First-principles data

HSE06 gives a (101)-oriented slab of PdNb (about 9 Å thick ({111} on the underlying cubic axes), with Ta for the outermost Nb) a work function Φ of 4.8 eV.